First-principles data

Crystal & Symmetry & Case & Theory & Perpendicular strain ε⊥ along the (0001) normal [%] \\
\hline
α-Si₃N₄ & P31c & under biaxial strain of +2% in the (0001) plane & PBE & -1.024 \\
Cs₂TiGe₃O₉ & P6₃/m & under biaxial strain of -0.75% in the (0001) plane & PBE & 0.402 \\
ordered Cd₀.₅Zn₀.₅O & P3m1 & under biaxial strain of +1.2% in the (0001) plane & PBEsol & -1.184 \\
MoCoNiSi₃ & R3m & under biaxial strain of -0.8% in the (0001) plane & PBEsol & 0.727 \\
ZrCo₆Ge₃Si₃ & P6̄m2 & under biaxial strain of +1% in the (0001) plane & PBEsol & -0.533 \\
GaB₅N₅P & P3m1 & under biaxial strain of +2.4% in the (0001) plane & PBE & -0.504 \\
Fe₃Co₁₀Pt & P3m1 & under biaxial strain of +2% in the (0001) plane & PBEsol & -1.328 \\
ZnAl₂SnO₆ & P3̄m1 & under biaxial strain of -2% in the (0001) plane & PBE+D3(BJ) & 3.011 \\
NbP & P6̄m2 & under biaxial strain of -0.75% in the (0001) plane & PBEsol & 0.561 \\
Cd₂Mg₆S₅Se₃ & P3m1 & under biaxial strain of +1.5% in the (0001) plane & PBEsol & -1.384 \\
ZrMoN2 & P-3m1 & -3% biaxial strain in the (0001) plane & PBE & 1.481 \\
Zr₅C₂N₃ & R3̄m & under biaxial strain of -2.4% in the (0001) plane & PBEsol & 1.631 \\